Calculated properties

formula	symmetry	method	mass density [g/cm³]	signed distance to the hull of all other phases (positive above) [meV per atom]	crystal binding energy relative to isolated atoms [eV/atom]
RbICl	R-3	DFT (PBE)	2.18	35	2.46